{"compound": "CaCl2-type CaBr2", "space_group": "Pnnm", "method": "DFT-PBEsol", "electron band mass [m0]": 0.78}
{"compound": "corundum-type Mn2O3", "method": "WC", "calculated bandgap energy [eV]": 0.00, "measured": "Mn2O3 (ζ, perovskite, P-1): band gap = 0.45 eV (direct)"}